{"compound": "α-cristobalite SiO2(101) with 4.9 single silanols per nm²", "system": "band of the O-H stretch of hydrogen-bonded OH bonded to In and Si (one mode per cell) at the reacting site after the step O-H* + InMe3 → O-InMe2* + CH4, 1.6 nm² cell", "method": "PBEsol", "remark": "not checked against measurements; the product may have lower forms; rough, from few k-points", "IR intensity per cell summed over both in-plane directions [km/mol]": 830}
{"compound": "pristine Si(001)(2×1)", "system": "band of the wag of GeH2 bonded to Ge and Si (one mode per cell) at the reacting site after the step Ge2H6(g) → Ge2H5* + H* (at neighbouring atoms of two dimers in one row (bare Si and bare Si)), supercell cross-section 2.4 nm²", "method": "PBEsol", "remark": "not checked against measurements; the product may have lower forms; rough, from few k-points", "IR intensity per cell summed over both in-plane directions [km/mol]": 21}
{"compound": "β-Si3N4(0001) with 6.0 NH2 and 6.0 NH per nm²", "system": "band of the antisymmetric N-H stretch of weakly hydrogen-bonded NH2 bonded to Si (3 modes per cell) at the reacting site after the step N-H* + SiMe3(NMe2) → N-SiMe2(NMe2)* + CH4, 1.5 nm² cell", "method": "r2SCAN+rVV10", "remark": "not checked against measurements; the product may have lower forms", "IR intensity per cell with the field normal to the surface [km/mol]": 14}
{"compound": "surface-hydroxylated α-Al2O3(0001) with bridge-bonded OH at an areal density of 15.3 nm⁻²", "system": "band of the bend of CH bonded to two C (the 6th highest in wavenumber of 7 such; one mode per cell) at the reacting site after the step O-H* + Hf(MeCp)2Me(OMe) → O-Hf(MeCp)2(OMe)* + CH4, supercell cross-section 1.4 nm²", "method": "PBEsol", "remark": "not checked against measurements; the product may have lower forms", "IR intensity per cell with the field normal to the surface [km/mol]": 1.2}
{"compound": "hydroxylated (-111)-oriented monoclinic HfO2 surface with 2.3 × 10¹⁴ terminal and 2.3 × 10¹⁴ bridging OH per cm²", "system": "band of the O-H stretch of hydrogen-bonded OH bonded to two Hf (the higher in wavenumber of 2 such; one mode per cell) at the reacting site after the step O-H* + HfI4 → O-HfI3* + HI, supercell cross-section 1.3 nm²", "method": "PBEsol", "remark": "not checked against measurements; the product may have lower forms", "IR intensity per cell with the field normal to the surface [km/mol]": 13}
{"compound": "H-saturated Ge(100)-2×1 (two H per dimer, one on each Ge)", "system": "band of the symmetric C-H stretch of CH3 bonded to N (6 modes per cell) at the reacting site after the step Ge-H* + Hf(NMe2)4 → Ge-Hf(NMe2)3* + HNMe2, supercell cross-section 1.3 nm²", "method": "PBEsol", "remark": "not checked against measurements; the product may have lower forms; rough, from few k-points", "IR intensity per cell summed over both in-plane directions [km/mol]": 420}